Computed values

Compound & Symmetry & Case & Method & Remark & Result \\
\hline
monoclinic NaV$_2$O$_4$ (sodium vanadium oxide) & P2$_1$/m, monoclinic & - & r2SCAN+U & - & density ρ 3.76 g/cm^3; formation energy with respect to competing phases 35 meV/atom \\
rhombohedral ScHf$_2$V$_2$F$_{15}$ (scandium hafnium vanadium fluoride) & R3c, rhombohedral & - & r2SCAN+U & the magnetic order is undecided & magnetization M 0.00 μB per atom \\
Rb2MoO2S2 & C2/c & - & r2SCAN+rVV10 & - & density ρ 3.51 g/cm^3; formation energy with respect to competing phases -10 meV/atom; E$_{coh}$ 4.52 eV atom⁻¹ \\
rhombohedral Li$_2$MoN$_2$ (lithium molybdenum nitride) & R3m, rhombohedral & - & r²SCAN & - & heat of formation -0.72 eV atom⁻¹ \\
orthorhombic SnBrCl & Pnma, orthorhombic & - & GGA-PBE & - & density ρ 3.51 g/cm^3; formation energy with respect to competing phases 2 meV/atom; E$_{coh}$ 2.91 eV atom⁻¹ \\
orthorhombic GdOF & Pnma, orthorhombic & - & r²SCAN & - & largest atom-resolved magnetic moment 6.86 μB; magnetization 0.00 T; min(E$_{non}$-FM) − E$_{FM}$ -2 meV per magnetic atom \\
Sr2CuNiO4 & I4/mmm & - & r2SCAN+U & - & atomic volume 13.0 Å³/atom \\
CsCoO2 & Cmce & - & r2SCAN+U & - & maximum altermagnetic spin splitting 0.15 eV; average AM spin splitting 0.014 eV; stabilization energy of the best altermagnetic state over the best non-altermagnetic state 0.1 meV per magnetic atom \\
Ca2 Cr1 O6 Ru1 & P2$_1$/m & - & r2SCAN+U & - & heat of formation -2.46 eV atom⁻¹ \\
CeTh2O6 & P-3m1 & - & r²SCAN & - & heat of formation -4.03 eV atom⁻¹ \\
PtO2 & I4/m & - & r2SCAN+rVV10 & - & magnetization M 0.00 μB per atom \\
Rb2AgAuI6 & C2/m & - & HSE & - & theoretical band gap 1.06 eV \\
TiVC2 & I41/amd & compare: mixture & PBEsol against the same mixture & - & ΔE vs. competing-phase mixture (PBEsol) 33 meV/atom \\
tetragonal Na$_2$Dy$_2$O(PO$_4$)$_2$ & I$\bar{4}$2m, tetragonal & - & r²SCAN & 4f moments left out & magnetization M 0.00 μB per atom \\
trigonal Ti$_3$O$_2$N$_2$H & P$\bar{3}$m1, trigonal & - & GGA-PBE & - & atomic volume 9.3 Å³/atom \\
GdYZr3N5 & R3m & - & r²SCAN & - & atomic volume 13.0 Å³/atom \\
NbSeBr & R3m & - & DD-r2SCANH with spin-orbit coupling & - & theoretical band gap 1.04 eV \\
SrEuSe4 & P4/nbm & - & r²SCAN & - & heat of formation -1.56 eV atom⁻¹ \\
monoclinic RbMn$_4$AsSe$_3$ & Cm, monoclinic & - & r2SCAN+rVV10 & - & density ρ 4.51 g/cm^3; formation energy with respect to competing phases 88 meV/atom; E$_{coh}$ 3.70 eV atom⁻¹ \\
rhombohedral ZnZr$_2$N$_2$Cl$_4$ & R$\bar{3}$m, rhombohedral & - & r2SCAN+rVV10 & - & B$_0$ 43 GPa \\
cubic SrI$_2$ (strontium iodide) & Fm$\bar{3}$m, cubic & - & r2SCANh & - & magnetization M 0.00 μB per atom \\
triclinic NiMn$_{12}$Cl$_{21}$F$_5$ & P1, triclinic & - & r2SCAN+U+rVV10 & - & atomic volume 21.7 Å³/atom \\
hexagonal SrTaSbO$_6$ & P$\bar{6}$c2, hexagonal & - & HSE & - & theoretical smallest direct band-gap energy E$_g$,dir 4.83 eV \\
B1 SrSe & - & - & DD-r2SCANH with spin-orbit coupling & - & DD-r2SCANH minimum direct gap minus fundamental gap 0.65 eV \\